DFT results

tetragonal Al2GeMgN4 (space group No. 121) / N12-SX / calculated minimum direct band gap: 4.782 eV
orthorhombic Ag2GeO3 (1 0 0) (space group No. 36), d_slab = 9.7 Å / HSE06 hybrid DFT / calculated minimum direct band gap: 2.143 eV
trigonal N2SeTh2 (11-20) (space group No. 164), d_slab = 6.0 Å / HSE06 hybrid DFT / calculated minimum direct band gap: 2.259 eV
Zn4STe3 (space group I-42m) / HSE06 hybrid DFT / calculated minimum direct band gap: 2.203 eV
orthorhombic SrWO4 (strontium tungsten oxide) (space group No. 36) / BEEF-vdW / calculated minimum direct band gap: 2.634 eV
CuGe2P3 (space group Cc), (010) surface, 11.3 Å film / HSE06 hybrid DFT / calculated minimum direct band gap: 1.039 eV; vs experiment: bulk CuGe2P3 (E1, F-43m): optical gap = 0.9 eV (powder, 300 K, diffuse reflection)
PbSn2Se2Te (space group P3m1), (11-20) surface, 6.5 Å film / HSE06 hybrid DFT / calculated minimum direct band gap: 1.206 eV
monoclinic SnSe5 (tin selenide) (space group No. 12) / rVV10 (remark: doubtful: the gap is so narrow that the bands may be crossed or inverted) / calculated minimum direct band gap: 0.584 eV
MgAgCl3 (space group R-3), (11-20) surface, 6.5 Å film / HSE06 hybrid DFT / calculated minimum direct band gap: 4.655 eV
trigonal Cd2Hg2SSe3 (11-20) (space group No. 156), d_slab = 6.4 Å / HSE06 hybrid DFT / calculated minimum direct band gap: 2.319 eV
rhombohedral F2HLi (10-10) (space group No. 166), d_slab = 4.3 Å / HSE06 hybrid DFT / calculated minimum direct band gap: 7.495 eV
hexagonal ordered Li3As0.5Sb0.5 (11-20) (space group No. 187), d_slab = 11.2 Å / mBEEF / calculated minimum direct band gap: 1.285 eV